{"compound": "ordered ScTe0.5S0.5", "space_group": "R3m", "system": "biaxial ε∥ = +1%, (11-20) plane", "method": "vdW-DF", "average volume per atom [Å³/atom]": 22.7}